Computed values

According to r2SCAN, Al2B3N4Sb (space group No. 44) has a volume per atom of 10.7 Å^3/atom.